Task: estimate the HSE06 on r2SCAN geometries result for Zn2SnO4 (P4122) with Mo on 12.5% of the Sn sites (1.5×10²¹ cm⁻³) (periodic array of neutral dopants, at the undoped r2SCAN lattice, no spin-orbit coupling) (remark: not checked against measurements; one dopant per cell can't show mixed charge states).
Answer: number of free carriers per dopant in the host's bands 0.00

Q: What does HSE06 on r2SCAN geometries give for 4H-SiC (P63mc) doped with 7.6×10²⁰ cm⁻³ Ti (1.56% of the C sublattice) (neutral dopant in a periodic supercell, quasi-cubic site with 4 Si neighbors, undoped r2SCAN lattice parameters, Cs site symmetry, without SOC) (remark: not checked against measurements)?
A: The number of free carriers per dopant in the host's bands is 0.00 and the theoretical band gap of the undoped host is 3.136 eV.

Q: What does r²SCAN give for rutile GeO2 (P42/mnm) doped with Zr on 2.08% of the Ge sites (7.5×10²⁰ cm⁻³) (periodic dopants in the neutral charge state, lattice vectors of the r2SCAN-relaxed undoped host, spin-orbit effects omitted) (remark: not checked against measurements)?
A: The number of free carriers per dopant in the host's bands is 0.00.

Q: What does TASK on r2SCAN geometries give for Zn2SnO4 (P4122) with 12.5% Hf substitution for Sn (1.5×10²¹ cm⁻³) (periodic dopants in the neutral charge state, lattice vectors of the r2SCAN-relaxed undoped host, spin-orbit effects omitted) (remark: not checked against measurements)?
A: The number of free carriers per dopant in the host's bands is 0.00.

Task: estimate the r²SCAN result for Ge (Fd-3m) with Ti on 1.56% of the Ge sites (6.8×10²⁰ cm⁻³) (periodic array of neutral dopants, at the undoped r2SCAN lattice, no spin-orbit coupling, conduction band edge taken at L) (remark: not checked against measurements).
Answer: number of free carriers per dopant in the host's bands 0.00

Q: What does LAK on r2SCAN+rVV10 geometries give for 2H-MoSe2 (P63/mmc) with S on 6.25% of the Se sites (2.0×10²¹ cm⁻³) (bulk layered crystal, periodic array of neutral dopants, at the undoped r2SCAN+rVV10 lattice, no spin-orbit coupling) (remark: not checked against measurements)?
A: The number of free carriers per dopant in the host's bands is 0.00.